First-principles data

YCu3O4 (Pm-3n), F substituting for O, 1 in 16 by AM05 -> density of states N(E) averaged over approximately EF ± 0.4 eV 0.394 states/eV per atom
Pd4BiAs3 (Imm2), (010) surface, 12.0 Å film by optB88-vdW -> work function φ 5.1 eV
ZrHfSSe3 (Cm), freestanding sheet, layer count 1 by r2SCAN+D3(BJ) -> electron affinity χ 5.2 eV
Bi3Cd2Sr4Sb (Cm) by HSE06 hybrid DFT -> alloy formation enthalpy from the Cmc21 parent compounds Sr2CdSb2 and Sr2CdBi2 1.079 meV per atom
Zn2SiF8 (C2/m) by r2SCAN+D3(BJ) -> V/N 11 A^3/atom
In2Ag3Au2 (C2/m) by r2SCAN meta-GGA -> a-axis lattice constant 9.695 Å, lattice constant b 3.948 Å, lattice parameter c 6.937 Å
Pd4BaB (Pnma), Ag_{Pd} defect (11-fold site), substituted fraction x = 1/16 by r2SCAN+SOC (remark: doubtful: it includes the strain energy of another functional's geometry) -> ΔE_sub 0.6 eV
ScLiI4 (C2/m), freestanding sheet, 2 ML by DFT-LDA (remark: doubtful) -> CBM effective mass 0.67 m₀